Computed values

1. 4H-SiC, pair made of Si on the C site and a Sc dopant on a Si site (Si$_\text{C}$–Sc$_\text{Si}$), 4H polytype, charge 0, spin 1/2, on the quasi-cubic site of C and the quasi-cubic site of Si, about C3v symmetry, nucleus: Si with 4 C at 1.88 to 1.96 Å, 6.77 Å from the atom with the most spin: DD-PBE0 on HSE06 geometries (remark: the isotropic part lacks core polarization) isotropic ²⁹Si hyperfine coupling a -11.2 MHz, axial ²⁹Si hyperfine coupling b (A∥ = a + 2b) -1.35 MHz
2. Si, pair made of the Cr interstitial and Zn on a lattice site (Cr$_\text{i}$–Zn$_\text{Si}$), charge +1, spin 3/2, about C3v symmetry, nucleus: Si with 4 Si at 2.34 to 2.40 Å and 1 Cr at 2.57 Å, 2.57 Å from the atom with the most spin, mean of 3 alike: DD-PBE0 on HSE06 geometries (remark: may be spin-contaminated; the isotropic part lacks core polarization) isotropic ²⁹Si hyperfine coupling a 6.50 MHz, axial ²⁹Si hyperfine coupling b (A∥ = a + 2b) 1.36 MHz